We ran the study of a magnetic slab (r2SCAN) on FeMnSi [P3m1] and found that its excess magnetic moment of the highest-moment element at the surface relative to the bulk is 1.44 μB.
We ran the study of a magnetic slab (r2SCAN) on PbTcO3 [Fd-3m] and found that its excess magnetic moment of the highest-moment element at the surface relative to the bulk is -0.96 μB.
We ran the study of a magnetic slab (r2SCAN) on FeIrMn2 [F-43m] and found that its excess magnetic moment of the highest-moment element at the surface relative to the bulk is 0.33 μB.
We ran the study of a magnetic slab (r2SCAN) on CoFeGeTi [F-43m] and found that its excess magnetic moment of the highest-moment element at the surface relative to the bulk is 0.81 μB.